When a (10-10) slab of iron aluminum germanide FeAl6Ge2 [P-62m] (t_film = 11.7 Å) is calculated with r2SCAN+rVV10, the near-Fermi-level density of states (DOS, window half-width ≈ 0.2 eV) is 0.234 states/eV per atom.
When an intermetallic Co2Cu5(100) slab [Immm] (t_film = 6.1 Å) is calculated with MS0 (remark: doubtful), the near-Fermi-level density of states (DOS, window half-width ≈ 0.2 eV) is 0.403 states/eV per atom and the spin polarisation near the Fermi level is 3.43 %.
When an intermetallic YPt2Pd3(0001) slab [R-3m] (t_film = 7.0 Å) is calculated with r2SCAN+SOC (remark: doubtful), the near-Fermi-level density of states (DOS, window half-width ≈ 0.2 eV) is 0.866 states/eV per atom.
We ran r²SCAN on a (100) slab of nickel gallium phosphide Ni7GaP2 [I4/mmm] (t_film = 3.6 Å) and found that its near-Fermi-level density of states (DOS, window half-width ≈ 0.2 eV) is 0.846 states/eV per atom.
When a (100) slab of hafnium cobalt silicide HfCoSi [I4/mmm] (t_film = 3.7 Å) is calculated with r2SCAN+rVV10, the near-Fermi-level density of states (DOS, window half-width ≈ 0.2 eV) is 1.145 states/eV per atom.
We ran r2SCAN+SOC on the (110) surface of ZrTaIr2 [P4/mmm] (6.3 Å film) and found that its near-Fermi-level density of states (DOS, window half-width ≈ 0.2 eV) is 0.857 states/eV per atom.
When a (010) slab of zirconium titanium vanadium nitride Zr3TiVN5 [Imm2] (t_film = 8.9 Å) is calculated with PBEsol (remark: not the ground state; doubtful), the near-Fermi-level density of states (DOS, window half-width ≈ 0.2 eV) is 0.483 states/eV per atom, the spin polarisation near the Fermi level is 2.24 % and the maximum atom-resolved spin moment is 0.814 Bohr magnetons.
When an intermetallic LaPdCuSn2(010) slab [P21/m] (t_film = 13.4 Å) is calculated with PBEsol, the near-Fermi-level density of states (DOS, window half-width ≈ 0.2 eV) is 0.573 states/eV per atom.